{"formula": "a-InGaZnO₄ obtained at a quenching rate of 270 K ps⁻¹", "case": "Ga atom (bonded to 4 O; 2.28 Å from the defect) at interstitial H (charge -1; as H on metal; nearest metals Ga at 1.6 Å, Ga at 2.3 Å, In at 2.5 Å, Ga at 3.0 Å and Ga at 3.2 Å)", "xc": "r2SCAN", "remark": "such values missed their lab check; a learned potential made the glass; usually not the lowest form at this charge", "⁷¹Ga quadrupolar coupling constant C_Q [MHz]": 24.0, "asymmetry ηQ of the quadrupole coupling tensor": 0.58}